DFT results

1. HgHCO3 [C2/m]: HSE06+D3 calculated band gap 4.8 eV
2. RbCu2Si [P-6m2]: DFT-r2SCAN largest atomic moment 0.04 μB, magnetisation 0.02 T, size of the spin polarisation at Fermi level 14 %
3. Nd2Mg3O2Br8 [P-3m1], temperature: 300: Boltzmann equation in r2SCAN+rVV10 mean lattice thermal conductivity at 300 K by the Boltzmann equation in r2SCAN 4.26 W/(m K), lattice thermal conductivity in its worst direction at 300 K by the Boltzmann equation in r2SCAN 0.38 W/(m K), ratio of the best direction's lattice thermal conductivity to the worst's at 300 K by the Boltzmann equation in r2SCAN 16.17, mean width of the phonons, as a share of their frequency, at 300 K by the Boltzmann equation in r2SCAN 4.3 %, share of the lattice thermal conductivity that is tunnelling between modes at 300 K by the Boltzmann equation in r2SCAN 3 %
4. SrIn6Bi [P4/mmm]: DFT-r2SCAN calculated band gap 0.0 eV